Computed values

LiZnP (P63mc) was studied in LAK, where its reciprocal of the direction-averaged inverse hole effective mass equals 0.296 mₑ.
monoclinic Ga6P3Sb2As (Cm, monoclinic) was studied in r²SCAN, where its reciprocal of the direction-averaged inverse hole effective mass equals 0.178 mₑ and its ΔE_mix vs. Cm Ga2PAs and Cm Ga2PSb equals 3.595 meV/atom.